First-principles data

Pᵢ in c-BN (net charge +1 e) was studied in HSE06 hybrid DFT, where its P-N bond length (2 nearest N atoms) equals 1.67 angstrom, its P–N bond-stretching force constant (2 nearest N neighbours) equals 20.1 eV/Å², its separation between phosphorus and its 3rd closest neighbouring nitrogen atom equals 1.73 angstrom, its P–N bond-stretching force constant k (3rd closest N atom) equals 12.9 eV/Å², its distance between P and its 4th closest N neighbour equals 1.86 angstrom and its spring constant along the line from phosphorus to the 4th closest nitrogen atom equals 2.0 eV/Å².
Within rev-vdW-DF2, CH₃NH* → CH₂NH* + H* on Mo(111) (remark: not checked against measurements) is found to have a ΔE_rxn (species adsorbed separately) of -0.21 eV.
Agᵢ in alpha-quartz SiO₂ (space group No. 154) (q = +2, S = 1/2, approximately C2 symmetry) was studied in HSE06 hybrid DFT, where its summed spin population Σρ(Ag) equals 0.55 electrons, its summed spin population Σρ(O) equals 0.46 electrons and its summed spin population Σρ(Si) equals -0.01 electrons.
Within r2SCAN meta-GGA, an O vacancy holding one H (charge 0; as H on metal; the missing O was bonded to 2 Ga and 2 Zn; nearest metals Ga at 1.7 Å, Zn at 2.5 Å, Ga at 2.9 Å, In at 3.3 Å and Zn at 3.5 Å) in amorphous InGaZnO4 of low density (5.24 g/cm³) (remark: not checked against measurements; a learned potential made the glass; this form is never the stable one in HSE06) is found to have an overall ESR hyperfine broadening from In, Ga and H nuclei (standard deviation σ) of 584.4 mT, an rms width of the whole ESR spectrum from In, Ga and H hyperfine coupling with the dominant nucleus omitted of 9.6 mT and a PR_spin (fraction of cell, ≈170 atoms) of 0.026.